NiPo (P63/mmc), Zn substituting for Ni, 1 in 16 by DFT-PBEsol -> density of states within about 0.4 eV of the Fermi energy 0.619 states/eV per atom
D011 nickel trialuminide by BLYP -> density of states within about 0.4 eV of the Fermi energy 0.289 states/eV per atom